With r²SCAN on PBEsol geometries, we obtain for randomly placed Ta atoms on Ru sites in Ru (space group P63/mmc) (3.1 per 100 lattice sites) a rough share of the projected density of states at the Fermi level (on Ru) of 98 % and a rough share of the projected density of states at the Fermi level (on Ta) of 2 %.